- Fe2P2O7 (P21/c), (010) surface, 14.7 Å film: CHGNet 0.3.0 (machine-learned potential) specific surface energy 0.30 J/m²
- rhombohedral Fe2Co3(10-11) surface (R-3m), film thickness 8.5 Å: r²SCAN (remark: not the ground state; doubtful: it includes the strain energy of another functional's geometry) specific surface energy 2.43 J/m²
- V4N3 (I4/mmm), (100) surface, 8.1 Å film: PBEsol specific surface energy 1.53 J/m²
- HgSe (Pmmn), (001) surface, 12.8 Å film: r²SCAN (remark: doubtful: it includes the strain energy of another functional's geometry) specific surface energy 0.29 J/m²
- cubic MgHfCuZn(1 1 0) surface (F-43m), film thickness 4.5 Å: PBEsol specific surface energy 1.40 J/m²
- CaRuSn (P4/nmm), (100) surface, 9.0 Å film: r²SCAN specific surface energy 1.23 J/m²
- tetragonal LaRhPdIn2(1 0 0) surface (P4/nmm), film thickness 9.1 Å: HSE06 (remark: doubtful: it includes the strain energy of another functional's geometry) specific surface energy 0.88 J/m²
- monoclinic Sc5SbSe5(1 0 0) surface (C2/m), film thickness 17.3 Å: r²SCAN specific surface energy 1.29 J/m²